Q: What does DFT-r2SCAN give for Ti3S (P42/n)?
A: The B0 is 149 GPa.